Calculated properties

With r²SCAN+rVV10, we obtain for a Mn atom (in HMnS; bonded to S, and to 2 O of the surface) of the adsorbed product of the step O-Mn(EtCp)* + H2S → O-Mn(SH)* + EtCpH (earlier: Mn(EtCp)2 binds at O-H and loses EtCp as EtCpH) on α-cristobalite SiO2(101) with 4.9 single silanols per nm² (coverage 0.61 per nm²) (remark: the product may have lower forms) a r(Mn-S) of 2.32 angstrom, a shortest Mn–O_surf bond distance of 1.89 angstrom, a longest Mn–O(surf) bond length of 2.39 angstrom and a vertical offset Δz from the highest non-H atom of the pre-adsorption surface of 0.6 angstrom.